We ran PBEsol on PbSi2CGe2 (P3m1) (remark: doubtful: the cells may differ in a second way, such as a distortion that only some of them made, so their differences needn't come from the stated change) and found that its enthalpy of formation is 0.26 eV/atom.
When Hf2SiNb2N5 (Immm) is calculated with SevenNet-0 (machine-learned potential), the enthalpy of formation is -1.01 eV/atom.
We ran MACE-MPA-0 (machine-learned potential) on Zn2CdMgO4 (Ima2) and found that its enthalpy of formation is -1.72 eV/atom.
We ran AM05 on GePb3 (P-4m2) and found that its enthalpy of formation is 0.30 eV/atom.